Within r2SCAN meta-GGA, Al on B's site next to B on N's site in h-BN in P63/mmc (at the measured lattice, charge +2) (remark: such values missed their lab check, which had only other elements) is found to have a B 1s XPS binding energy shift from the pristine host (initial-state approximation, one atom 1.1 Å away from the defect center) of 3.45 eV, a B 1s XPS binding energy shift from the pristine host (initial-state approximation, one atom 2.0 Å away from the defect center) of 2.29 eV, a B 1s XPS binding energy shift from the pristine host (initial-state approximation, one atom 2.2 Å away from the defect center) of 1.22 eV, a B 1s XPS binding energy shift from the pristine host (initial-state approximation, one atom 2.6 Å away from the defect center) of 1.63 eV, a B 1s XPS binding energy shift from the pristine host (initial-state approximation, one atom 2.9 Å away from the defect center) of 2.09 eV and a B 1s XPS binding energy shift from the pristine host (initial-state approximation, one atom 3.0 Å away from the defect center) of 1.74 eV.